We ran r²SCAN+D4 on alpha-GaGeTe and found that its elastic shear modulus is 22 GPa and its E is 52 GPa.

We ran r²SCAN on tetragonal ZrSe (I41md, no. 109) and found that its elastic shear modulus is 79 GPa and its E is 195 GPa.

When orthorhombic ordered Mg0.2Zn0.8Se (Imm2, no. 44) is calculated with HSE06, the calculated min. direct gap is 2.31 eV.

When tetragonal Be2SnSiP4 (I-4, no. 82) is calculated with HSE06, the calculated min. direct gap is 1.89 eV, the calculated fundamental gap including spin–orbit effects is 1.60 eV, the calculated density is 3.31 g/cc and the energy relative to competing phases is 23 meV per atom.

When LuAgTe2 (P-421m) is calculated with r²SCAN+rVV10, the V/N is 28.2 Å3/atom.

When Cd4BeS5 (I-4) is calculated with HSE06, the magnetic moment is 0.00 μB per atom.

When the (112) orthorhombic Fe3B4 surface (Immm, no. 71) is calculated with r²SCAN, the surface formation energy is 1.90 J m-2.

When monoclinic BaAg3Sb2 (C2/m, no. 12) is calculated with r²SCAN+rVV10, the B0 is 57 GPa.

When rhombohedral Sc2ZrC2Bi2 (R3m, no. 160) is calculated with r²SCAN+D4, the magnetic moment is 0.00 μB per atom.

We ran r²SCAN on the (11-20) rhombohedral Dy2O3 surface (R-3c, no. 167) and found that its surface formation energy is 1.44 J m-2.

We ran r²SCAN on tetragonal BaLaZr3Os2SnS (P4/nmm, no. 129) and found that its V/N is 25.2 Å3/atom.

When Ti2WSi6 (P6222) is calculated with r²SCAN, the elastic shear modulus is 154 GPa and the E is 360 GPa.